Simulation summary

- AuBr [P4<sub>2</sub>/ncm, No. 138], sheet, thickness 1 layer: r2SCAN+D3(BJ) mean distance to the nearest neighbour 2.483 Å, height between the outermost atoms 4.035 Å, lattice constant a 5.793 Å, lattice constant b 5.954 Å
- InTe [R3m, No. 160], sheet, 3L: PBE+D3(BJ) mean distance to the nearest neighbour 2.825 Å, height between the outermost atoms 22.98 Å, mean spacing of the layers 8.694 Å
- Mo2S3Se [C2/m], sheet, 2 layers: PBE+D3(BJ) mean distance to the nearest neighbour 2.421 Å, height between the outermost atoms 9.453 Å, mean spacing of the layers 6.260 Å
- O1-CoO<sub>2</sub> [P-3m1, No. 164], sheet, thickness 1 layer: r2SCAN+D3(BJ) mean distance to the nearest neighbour 1.857 Å, height between the outermost atoms 1.873 Å, lattice constant a 2.778 Å
- PbAl<sub>2</sub>CaSi [P3m1, No. 156], (11-20) surface plane, 8.7 Å thin film: DFT (PBE) mean distance to the nearest neighbour 2.666 Å, distance between the film's outermost nuclei 7.851 Å, shortest distance between two atoms 2.449 Å
- B2 RuAl [Pm-3m, No. 221], (110) surface plane, 8.4 Å thin film: DFT-LDA mean distance to the nearest neighbour 2.547 Å, distance between the film's outermost nuclei 6.276 Å, shortest distance between two atoms 2.541 Å
- Bi<sub>5</sub>SbSeTe<sub>8</sub> [Cm, No. 8], sheet, 2L: PBE+D3(BJ) mean distance to the nearest neighbour 3.057 Å, height between the outermost atoms 17.62 Å, mean spacing of the layers 10.10 Å
- ScTaC2 [R-3m], (11-20) surface, 4.8 Å film: DFT (PBEsol) mean distance to the nearest neighbour 2.154 Å, distance between the film's outermost nuclei 3.147 Å, shortest distance between two atoms 2.104 Å
- WP2 [C2/m], (100) surface, 14.9 Å film: DFT (PBE) mean distance to the nearest neighbour 2.417 Å, distance between the film's outermost nuclei 13.24 Å, shortest distance between two atoms 2.218 Å
- PdIrGe [P4/nmm, No. 129], (100) surface plane, 5.8 Å thin film: DFT (PBE) mean distance to the nearest neighbour 2.483 Å, distance between the film's outermost nuclei 4.113 Å, shortest distance between two atoms 2.467 Å
- LaScSi [I4/mmm], (100) surface, 4.3 Å film: DFT (PBE) mean distance to the nearest neighbour 2.803 Å, distance between the film's outermost nuclei 3.008 Å, shortest distance between two atoms 2.653 Å
- AlGaAsSb [P3m1, No. 156], (11-20) surface plane, 8.4 Å thin film: r2SCAN meta-GGA mean distance to the nearest neighbour 2.480 Å, distance between the film's outermost nuclei 7.114 Å, shortest distance between two atoms 2.405 Å
- AlInAsSb [P3m1, No. 156], (11-20) surface plane, 8.6 Å thin film: DFT (PBEsol) mean distance to the nearest neighbour 2.541 Å, distance between the film's outermost nuclei 7.146 Å, shortest distance between two atoms 2.416 Å
- ordered Ge<sub>0.5</sub>Si<sub>0.5</sub>O<sub>2</sub> [P-42<sub>1</sub>m, No. 113], (100) surface plane, 6.5 Å thin film: DFT (PBE) mean distance to the nearest neighbour 1.773 Å, distance between the film's outermost nuclei 6.260 Å, shortest distance between two atoms 1.712 Å
- Ba2LaNbO6 [C2/m], (010) surface, 12.3 Å film: DFT (PBE) mean distance to the nearest neighbour 2.179 Å, distance between the film's outermost nuclei 11.52 Å, shortest distance between two atoms 1.843 Å
- ordered Zr<sub>0.5</sub>Ti<sub>0.5</sub>N [P-6m2, No. 187], (11-20) surface plane, 9.2 Å thin film: DFT (PBE) mean distance to the nearest neighbour 2.097 Å, distance between the film's outermost nuclei 7.788 Å, shortest distance between two atoms 1.973 Å
- HgTe [I-4m2, No. 119], (100) surface plane, 8.8 Å thin film: DFT (PBEsol) mean distance to the nearest neighbour 2.971 Å, distance between the film's outermost nuclei 6.196 Å, shortest distance between two atoms 2.940 Å
- wurtzite BP, (10-10) surface plane, 8.3 Å thin film: DFT (PBEsol) mean distance to the nearest neighbour 1.899 Å, distance between the film's outermost nuclei 6.444 Å, shortest distance between two atoms 1.827 Å
- Al<sub>4</sub>NbTi [Amm2, No. 38], (010) surface plane, 5.9 Å thin film: DFT (PBE) mean distance to the nearest neighbour 2.726 Å, distance between the film's outermost nuclei 4.068 Å, shortest distance between two atoms 2.656 Å
- Sn<sub>8</sub>AuPd [C222, No. 21], (010) surface plane, 17.7 Å thin film: DFT (PBE) mean distance to the nearest neighbour 2.819 Å, distance between the film's outermost nuclei 14.52 Å, shortest distance between two atoms 2.774 Å
- Pt5S2Se8 [C2/m], sheet, 2 layers: PBE+D3(BJ) mean distance to the nearest neighbour 2.474 Å, height between the outermost atoms 7.739 Å, mean spacing of the layers 4.979 Å
- AlPO4 [P21], (001) surface, 13.5 Å film: DFT (PBE) mean distance to the nearest neighbour 1.584 Å, distance between the film's outermost nuclei 10.14 Å, shortest distance between two atoms 1.507 Å
- NaLaO2 [I41/amd], (001) surface, 11.4 Å film: DFT (PBEsol) mean distance to the nearest neighbour 2.373 Å, distance between the film's outermost nuclei 8.470 Å, shortest distance between two atoms 2.299 Å
- CdSe [Fm-3m, No. 225], (001) surface plane, 17.2 Å thin film: DFT (PBE) mean distance to the nearest neighbour 2.814 Å, distance between the film's outermost nuclei 14.56 Å, shortest distance between two atoms 2.766 Å